Computed values

| crystal | case | method | remark | ⁷¹Ga quadrupole coupling constant (C_Q) [MHz] | EFG asymmetry parameter η |
|---|---|---|---|---|---|
| amorphous InGaZnO$_{4}$ quenched at 3 K/ps | Ga atom (bonded to 5 O; 3.52 Å from the defect) at an O vacancy (charge 0; the missing O was bonded to 3 In and 1 Zn; nearest metals In at 1.4 Å, In at 2.0 Å, In at 2.7 Å, Zn at 2.7 Å and Ga at 3.1 Å) | r2SCAN meta-GGA | such values missed their lab check; a learned potential made the glass; it may ionize in a larger cell; the sign means little, as η is near 1 | -17.3 | 0.99 |